1. dried a-SiO₂ slab with a free OH coverage of 1.4 nm⁻² and strained Si exposed at the surface, O atom (in C5H9O2; bonded to C, and to Si of the surface) of reacted tBuCOOH (split into C5H9O2 (on Si) and H (on O)), surface coverage 0.69 nm⁻²: r²SCAN ΔSCF on r²SCAN+rVV10 geometries (remark: not checked against measurements; one small patch, and a learned potential made the glass; the surface is metastable, as it has a lower form; other products may be lower) core-level O 1s binding-energy shift (relative to O bonded to C in gaseous tBuCOOH) 1.19 eV, initial-state part of the O 1s shift (relative to O bonded to C in gaseous tBuCOOH) 2.12 eV, final-state (screening) part of the O 1s shift (relative to O bonded to C in gaseous tBuCOOH) -0.93 eV
2. a-InGaZnO₄ (low density, 5.24 g/cc), O atom (neighbours Zn at 1.82 Å (which has 3 O), Ga at 1.88 Å (4 O), Zn at 1.90 Å (4 O); 2.99 Å from the defect) at an O vacancy (charge 0; the missing O was bonded to 2 Ga and 1 Zn; nearest metals Ga at 1.6 Å, Ga at 1.7 Å, Zn at 2.6 Å, Ga at 3.3 Å and Zn at 3.5 Å): r²SCAN ΔSCF (remark: not checked against measurements; a learned potential made the glass) core-level O 1s binding-energy shift (relative to its element's mean in the defect-free film) 0.51 eV
3. clean W(110), O atom (in C8H10O2Ru; bonded to C, and to 2 W of the surface) of the adsorbed product of the step Ru(dmbd)(CO)3 → Ru(dmbd)(CO)2* + CO* (dmbd = 2,3-dimethylbutadiene), surface coverage 0.88 nm⁻²: RPBE ΔSCF on r²SCAN+rVV10 geometries (remark: not checked against measurements; the product may have lower forms) core-level O 1s binding-energy shift (relative to O bonded to C in gaseous Ru(dmbd)(CO)3, after adding the adsorbate-free surface's work function) -2.82 eV
4. monoclinic HfO2(010) between TiN(001) electrodes, O atom (bonded to 3 Hf at 2.02 to 2.09 Å; 2.5 Å from the defect's centre; 4.3 Å into the monoclinic HfO2(010) from the electrode's outer plane) at interstitial O (2.1 Å into the monoclinic HfO2(010) from the electrode's outer plane) in a stack: PBEsol ΔSCF on r²SCAN geometries (remark: atoms' shifts narrowly missed their lab check; one small model of the interface; the stack has a lower, rebuilt form; includes a wider rearrangement of the stack; atoms move off their sites) core-level O 1s binding-energy shift (relative to the same atom without the defect) -0.80 eV, initial-state part of the O 1s shift (relative to the same atom without the defect) -1.12 eV, final-state (screening) part of the O 1s shift (relative to the same atom without the defect) 0.32 eV
5. non-crystalline In–Ga–Zn oxide with [In]:[Ga]:[Zn] = 1:2:1, O atom (neighbours Zn at 1.90 Å (which has 5 O), Zn at 1.96 Å (4 O), In at 2.11 Å (6 O), In at 2.33 Å (5 O); 2.55 Å from the defect) at an O vacancy holding two H (charge 0; as two H on metals; the missing O was bonded to 1 In, 2 Ga and 1 Zn; nearest metals Zn at 1.9 Å, Ga at 2.0 Å, In at 2.2 Å, Ga at 3.0 Å and Ga at 3.2 Å): HSE06 ΔSCF on r²SCAN geometries (remark: not checked against measurements; a learned potential made the glass; includes a lasting rearrangement of the glass) core-level O 1s binding-energy shift (relative to its element's mean in the defect-free film) -0.84 eV
6. non-crystalline In–Ga–Zn oxide with [In]:[Ga]:[Zn] = 1:3:2, O atom (neighbours Ga at 1.87 Å (which has 4 O), Zn at 1.90 Å (4 O), Zn at 1.96 Å (4 O), Zn at 1.98 Å (4 O)), quenched structure 1, no defects: HSE06 ΔSCF on r²SCAN geometries (remark: not checked against measurements; a learned potential made the glass) core-level O 1s binding-energy shift (relative to its element's mean in the defect-free film) 0.03 eV
7. SiO₂/Si₀.₅Ge₀.₅(001) with the substrate at its relaxed lattice constant, O atom (bonded to 2 Si at 1.61 to 1.69 Å with an angle of 117°; 3.0 Å from the defect's centre; 0.4 Å into the amorphous SiO2 from the interface) at a Ge dangling bond (backed by two Si and one Ge) (charge -1; 1.0 Å into the Si0.5Ge0.5 from the interface) in a stack: HSE06 ΔSCF (remark: atoms' shifts narrowly missed their lab check; one small model of the interface; the alloy is an ordered stand-in) core-level O 1s binding-energy shift (relative to the mean line inside the amorphous SiO2 without the defect) -1.92 eV
8. sinoite (N₂OSi₂), point defect Ge_Si, charge 0, atom: O with 1 Si at 1.62 Å and 1 Ge at 1.75 Å, 1.8 Å from the defect: HSE06 ΔSCF on r²SCAN geometries (remark: such values missed their lab check) core-level O 1s binding-energy shift (relative to the perfect crystal) -0.33 eV
9. non-crystalline In–Ga–Zn oxide with [In]:[Ga]:[Zn] = 4:2:3, O atom (neighbours Ga at 1.88 Å (which has 4 O), Zn at 1.97 Å (4 O), Zn at 2.08 Å (4 O), In at 2.18 Å (6 O)), quenched structure 5, no defects: HSE06 ΔSCF on r²SCAN geometries (remark: not checked against measurements; a learned potential made the glass) core-level O 1s binding-energy shift (relative to its element's mean in the defect-free film) 0.38 eV
10. amorphous Al₂O₃ surface at a coverage of 7.2 OH per nm², O atom (bonded to C, and to Al of the surface; accepting an H bond from O) of intact adsorbed acetylacetone (enol), surface coverage 0.90 nm⁻²: HSE06 ΔSCF on r²SCAN+rVV10 geometries (remark: not checked against measurements; one small patch, and a learned potential made the glass; the surface is metastable, as it has a lower form) core-level O 1s binding-energy shift (relative to O bonded to C in gaseous Hacac) 0.77 eV
11. SiO₂/Si(001) (model 3), O atom (bonded to 2 Si at 1.61 Å with an angle of 144°; 5.7 Å into the amorphous SiO2 from the interface) in a stack: r²SCAN ΔSCF on HSE06 geometries (remark: atoms' shifts narrowly missed their lab check; one small model of the interface) core-level O 1s binding-energy shift (relative to the mean line inside the amorphous SiO2) -0.01 eV
12. Al₂O₃ on the cation-terminated (001) face of In₀.₅Ga₀.₅As, O atom (bonded to 3 Al at 1.79 to 1.81 Å; 2.5 Å from the defect's centre; 2.6 Å into the amorphous Al2O3 from the interface) at an O vacancy (charge +2; 3.3 Å into the amorphous Al2O3 from the interface) in a stack: PBEsol ΔSCF on HSE06 geometries (remark: atoms' shifts narrowly missed their lab check; one small model of the interface; the alloy is an ordered stand-in) core-level O 1s binding-energy shift (relative to the same atom without the defect) 0.86 eV, initial-state part of the O 1s shift (relative to the same atom without the defect) 0.90 eV, final-state (screening) part of the O 1s shift (relative to the same atom without the defect) -0.04 eV
13. bare NiAl(110), O atom (bonded to H, and to 2 Al and Ni of the surface) of intact adsorbed OH, coverage 1.08 per nm²: r²SCAN ΔSCF on r²SCAN+rVV10 geometries (remark: not checked against measurements) core-level O 1s binding-energy shift (relative to O bonded to 2 H in gaseous H2O, after adding the adsorbate-free surface's work function) -2.72 eV, initial-state part of the O 1s shift (relative to O bonded to 2 H in gaseous H2O, after adding the adsorbate-free surface's work function) 2.07 eV, final-state (screening) part of the O 1s shift (relative to O bonded to 2 H in gaseous H2O, after adding the adsorbate-free surface's work function) -4.79 eV
14. non-crystalline In–Ga–Zn oxide with [In]:[Ga]:[Zn] = 1:1:2, O atom (of a hydroxyl; neighbours In at 2.08 Å (which has 5 O), In at 2.28 Å (4 O), Zn at 2.29 Å (5 O); H at 0.986 Å; 0.99 Å from the defect) at interstitial H (charge -1; as a hydroxyl; nearest metals Zn at 2.3 Å, In at 2.5 Å, In at 2.8 Å, Zn at 2.8 Å and Ga at 3.1 Å): HSE06 ΔSCF on r²SCAN geometries (remark: a learned potential made the glass; it may ionize in a larger cell; metals trap two of the electrons, and in HSE06 such forms are almost never as stable as charge +1; includes a lasting rearrangement of the glass; without the cell's charged background, about 0.2 eV higher per unit of positive charge) core-level O 1s binding-energy shift (relative to its element's mean in the defect-free film) 1.09 eV
15. non-crystalline In–Ga–Zn oxide with [In]:[Ga]:[Zn] = 3:1:2, O atom (of a hydroxyl; neighbours Ga at 1.89 Å (which has 4 O), In at 2.13 Å (5 O); H at 0.977 Å; 0.98 Å from the defect) at interstitial H (charge -1; as a hydroxyl; nearest metals Ga at 2.4 Å, In at 2.6 Å, In at 2.7 Å, Zn at 3.3 Å and In at 3.6 Å): r²SCAN ΔSCF (remark: a learned potential made the glass; it may ionize in a larger cell; metals trap two of the electrons, and in HSE06 such forms are almost never as stable as charge +1; without the cell's charged background, about 0.2 eV higher per unit of positive charge) core-level O 1s binding-energy shift (relative to its element's mean in the defect-free film) 1.58 eV
16. HfO₂ (monoclinic, (001) orientation) on SiO₂ (amorphous), O atom (bonded to 1 H at 0.96 Å and 2 Hf at 2.10 to 2.15 Å; bonded to the added H; 0.5 Å into the monoclinic HfO2 from the interface) at interstitial H (charge +1; 0.4 Å into the amorphous SiO2 from the interface) in a stack: HSE06 ΔSCF (remark: atoms' shifts narrowly missed their lab check; one small model of the interface) core-level O 1s binding-energy shift (relative to the mean line inside the monoclinic HfO2 without the defect) 2.08 eV
17. amorphous In-Zn-O with In:Zn = 1:5, O atom (neighbours Zn at 1.97 Å (which has 4 O), Zn at 2.03 Å (5 O), In at 2.21 Å (6 O), In at 2.22 Å (6 O); 3.74 Å from the defect) at an O vacancy (charge +2; the missing O was bonded to 3 In; nearest metals In at 2.1 Å, In at 2.3 Å, In at 2.9 Å, Zn at 2.9 Å and Zn at 3.1 Å): HSE06 ΔSCF on r²SCAN geometries (remark: not checked against measurements; a learned potential made the glass; includes a lasting rearrangement of the glass; without the cell's charged background, about 0.2 eV higher per unit of positive charge) core-level O 1s binding-energy shift (relative to its element's mean in the defect-free film) -0.68 eV
18. amorphous Ga-Zn-O with Ga:Zn = 2:1, O atom (of a hydroxyl; neighbours Ga at 1.95 Å (which has 5 O), Zn at 2.10 Å (4 O), Zn at 2.10 Å (5 O); H at 1.000 Å; 1.0 Å from the defect) at interstitial H (charge +1; as a hydroxyl; nearest metals Ga at 2.4 Å, Zn at 2.5 Å, Zn at 2.5 Å, Ga at 2.7 Å and Ga at 2.8 Å): LAK ΔSCF on r²SCAN geometries (remark: a learned potential made the glass; without the cell's charged background, about 0.2 eV higher per unit of positive charge) core-level O 1s binding-energy shift (relative to its element's mean in the defect-free film) 1.74 eV
19. clean Ru(0001), O atom (bonded to H and C, and to Ru of the surface) of intact adsorbed BuOH, surface coverage 0.99 nm⁻²: PBEsol ΔSCF on r²SCAN+rVV10 geometries (remark: not checked against measurements) core-level O 1s binding-energy shift (relative to O bonded to H and C in gaseous BuOH, after adding the adsorbate-free surface's work function) -0.60 eV
20. (2×1)-reconstructed Si(100) surface with one Si–OH and one Si–H per dimer, all Si–OH on the same side of the row, O atom (in OH; bonded to H, and to Si of the surface; donating an H bond to O) of reacted H2O2 (split into 2 × OH (on Si)), surface coverage 0.85 nm⁻²: PBEsol ΔSCF on r²SCAN+rVV10 geometries (remark: not checked against measurements; other products may be lower) core-level O 1s binding-energy shift (relative to O bonded to H and O in gaseous H2O2) -4.40 eV
21. m-HfO₂, point defect Niᵢ, charge +2, atom: O with 1 Ni at 1.85 Å and 3 Hf at 2.14 to 2.20 Å, 1.9 Å from the defect: r²SCAN ΔSCF (remark: such values missed their lab check) core-level O 1s binding-energy shift (relative to the same site in the perfect crystal) 1.19 eV, core-level O 1s binding-energy shift (relative to the mean over O's sites in the perfect crystal) 0.95 eV, initial-state part of the O 1s shift (relative to the same site in the perfect crystal) 1.35 eV, final-state (screening) part of the O 1s shift (relative to the same site in the perfect crystal) -0.16 eV
22. non-crystalline In–Ga–Zn oxide with [In]:[Ga]:[Zn] = 2:1:1, O atom (of a hydroxyl; neighbours Ga at 1.98 Å (which has 5 O), In at 2.32 Å (5 O), In at 2.34 Å (5 O); H at 0.986 Å; 0.99 Å from the defect) at interstitial H (charge +1; as a hydroxyl; nearest metals Ga at 2.4 Å, In at 2.7 Å, In at 2.8 Å, Ga at 2.9 Å and Zn at 3.0 Å): LAK ΔSCF on r²SCAN geometries (remark: a learned potential made the glass; without the cell's charged background, about 0.2 eV higher per unit of positive charge) core-level O 1s binding-energy shift (relative to its element's mean in the defect-free film) 1.54 eV
23. non-crystalline In–Ga–Zn oxide with [In]:[Ga]:[Zn] = 3:1:1, O atom (neighbours In at 2.08 Å (which has 5 O), In at 2.20 Å (5 O), In at 2.26 Å (6 O), Zn at 2.43 Å (5 O); 2.67 Å from the defect) at interstitial H (charge -1; as H on metal; nearest metals In at 1.8 Å, Zn at 1.9 Å, Ga at 2.7 Å, In at 2.9 Å and In at 3.3 Å): r²SCAN ΔSCF (remark: not checked against measurements; a learned potential made the glass; usually not the lowest form at this charge; without the cell's charged background, about 0.2 eV higher per unit of positive charge) core-level O 1s binding-energy shift (relative to its element's mean in the defect-free film) -0.70 eV
24. HfO2/SiO2 on Si(001) (model 2), O atom (bonded to 2 Si at 1.68 to 1.70 Å and 1 Hf at 2.38 Å; 1.6 Å into the amorphous SiO2 from the SiO2/HfO2 interface nearest the channel's lower face) in a stack: PBEsol ΔSCF on HSE06 geometries (remark: atoms' shifts narrowly missed their lab check; one small model of the interface) core-level O 1s binding-energy shift (relative to the mean line inside the amorphous SiO2 on the channel's upper face) 0.59 eV, initial-state part of the O 1s shift (relative to the mean line inside the amorphous SiO2 on the channel's upper face) 0.79 eV, final-state (screening) part of the O 1s shift (relative to the mean line inside the amorphous SiO2 on the channel's upper face) -0.20 eV
25. amorphous In₂O₃ capped with amorphous HfO₂, O atom (bonded to 2 In at 2.08 to 2.14 Å and 2 Hf at 2.21 to 2.33 Å; 1.0 Å into the amorphous HfO2 from the interface) in a stack: HSE06 ΔSCF (remark: atoms' shifts narrowly missed their lab check; one small model of the interface; includes this model's interface dipole) core-level O 1s binding-energy shift (relative to the mean line inside the amorphous In2O3) 0.34 eV
26. non-crystalline In–Ga–Zn oxide with [In]:[Ga]:[Zn] = 2:1:2, O atom (of a hydroxyl; neighbours Zn at 1.97 Å (which has 5 O), In at 2.25 Å (6 O); H at 0.983 Å; 0.98 Å from the defect) at interstitial H (charge +1; as a hydroxyl; nearest metals Ga at 2.3 Å, Zn at 2.5 Å, In at 2.5 Å, Ga at 2.6 Å and Zn at 2.9 Å): r²SCAN ΔSCF (remark: a learned potential made the glass; without the cell's charged background, about 0.2 eV higher per unit of positive charge) core-level O 1s binding-energy shift (relative to its element's mean in the defect-free film) 1.22 eV
27. amorphous InGa₃Zn₂O₈ capped with amorphous Al₂O₃, O atom (bonded to 1 W at 1.88 Å, 1 Ga at 1.94 Å and 1 Zn at 1.96 Å; bonded to the added W; 1.8 Å into the amorphous InGa3Zn2O8 from the interface) at W on Ga's site with added H (charge +4; 2.8 Å into the amorphous InGa3Zn2O8 from the interface) in a stack: HSE06 ΔSCF (remark: atoms' shifts narrowly missed their lab check; one small model of the interface; includes a wider rearrangement of the stack; a lower structure may be missing) core-level O 1s binding-energy shift (relative to the same atom without the defect) 1.61 eV
28. amorphous In-Ga-O with In:Ga = 1:1, O atom (of a hydroxyl; neighbours Ga at 1.89 Å (which has 3 O), In at 2.16 Å (7 O); H at 0.980 Å; 0.98 Å from the defect) at an O vacancy holding two H (charge +2; as one H on metal and a hydroxyl; the missing O was bonded to 1 In and 2 Ga; nearest metals Ga at 1.6 Å, In at 2.1 Å, Ga at 2.7 Å, Ga at 3.0 Å and In at 3.2 Å): LAK ΔSCF on r²SCAN geometries (remark: a learned potential made the glass; without the cell's charged background, about 0.2 eV higher per unit of positive charge) core-level O 1s binding-energy shift (relative to its element's mean in the defect-free film) 1.75 eV
29. amorphous In-Ga-Zn oxide (In:Ga:Zn = 1:1:4), O atom (of a hydroxyl; neighbours Zn at 2.02 Å (which has 4 O), In at 2.10 Å (4 O), Zn at 2.34 Å (5 O); H at 1.009 Å; 1.01 Å from the defect) at interstitial H (charge -1; as a hydroxyl; nearest metals In at 2.5 Å, Zn at 2.7 Å, Zn at 2.7 Å, Zn at 2.7 Å and Zn at 2.7 Å): LAK ΔSCF on r²SCAN geometries (remark: a learned potential made the glass; metals trap two of the electrons, and in HSE06 such forms are almost never as stable as charge +1; includes a lasting rearrangement of the glass; without the cell's charged background, about 0.2 eV higher per unit of positive charge) core-level O 1s binding-energy shift (relative to its element's mean in the defect-free film) 0.37 eV
30. amorphous layers of HfO₂ and SiO₂ between TiN(001) contacts with 1.7 × 10¹⁴ cm⁻² of additional oxygen, O atom (bonded to 1 Al at 1.89 Å, 2 Hf at 2.07 to 2.16 Å and 1 Ti at 2.22 Å; bonded to the added Al; 2.1 Å into the amorphous HfO2 from the electrode's outer plane) at Al on N's site (2.3 Å into the amorphous HfO2 from the electrode's outer plane) in a stack: PBEsol ΔSCF on r²SCAN geometries (remark: atoms' shifts narrowly missed their lab check; one small model of the interface; includes a wider rearrangement of the stack; atoms move off their sites; the shift's zero is unsure by a few tenths of an eV) core-level O 1s binding-energy shift (relative to the mean line 3 to 5.5 Å from the metal in the amorphous HfO2 without the defect) 0.52 eV, initial-state part of the O 1s shift (relative to the mean line 3 to 5.5 Å from the metal in the amorphous HfO2 without the defect) 0.65 eV, final-state (screening) part of the O 1s shift (relative to the mean line 3 to 5.5 Å from the metal in the amorphous HfO2 without the defect) -0.13 eV
31. non-crystalline In–Ga–Zn oxide with [In]:[Ga]:[Zn] = 5:1:6, O atom (neighbours In at 2.06 Å (which has 6 O), In at 2.07 Å (5 O), Zn at 2.25 Å (5 O), In at 2.27 Å (6 O)), quenched structure 1, no defects: LAK ΔSCF on r²SCAN geometries (remark: not checked against measurements; a learned potential made the glass) core-level O 1s binding-energy shift (relative to its element's mean in the defect-free film) -0.49 eV
32. bare AlN(10-10), O atom (bonded to C, and to Al of the surface) of intact adsorbed acetic acid, coverage 1.08 per nm²: PBEsol ΔSCF on r²SCAN+rVV10 geometries (remark: not checked against measurements; at best metastable, as a reacted form is lower) core-level O 1s binding-energy shift (relative to O bonded to C in gaseous AcOH) -2.86 eV